Simulation summary

1. Ir2PtNi (I-4m2), +0.75% biaxial strain in the (001) plane: vdW-DF-cx N(E) within ~0.2 eV of E_F 1.194 states/eV per atom, average electron speed at the Fermi level 3.360 10⁵ m/s, E_strained − E_unstrained 2.471 meV/atom, average in-plane stress (σ_xx + σ_yy)/2 (tensile > 0) 3.217 GPa
2. Pt2CoAl3 (P4/mmm), -0.75% uniaxial strain along [110]: HISS frequency of the lowest Γ-point optical mode (negative values denote imaginary frequencies) 52.31 cm^-1
3. orthorhombic CsRbSbF₅ (#38), +0.8% biaxial strain in the (100) plane: r²SCAN longest Rb–neighbour distance in the first coordination sphere 3.465 Å, strain component in the direction normal to (100) -0.671 %
4. MgGeAs2O8 (C2/m), on the lattice of MgGeP2O8: WC calculated smallest valence-to-conduction band gap at the same k-point 2.334 eV
5. monoclinic InGaAlP₃ (#9): r²SCAN orientationally averaged effective hole mass (harmonic average) 0.270 m0
6. rhombohedral ordered Cd₀.₈Hg₀.₂S₀.₂Se₀.₈ (#160), +1.6% biaxial strain in the (0001) plane, other dimensions held: GGA-PBEsol frequency of the lowest Γ-point optical mode (negative values denote imaginary frequencies) 21.45 cm^-1
7. Ta2VPt (P4/mmm): GGA-PBEsol V/N 15.8 Å3/atom
8. tetragonal ZnInSn (#129): r²SCAN E_form 0.19 eV/atom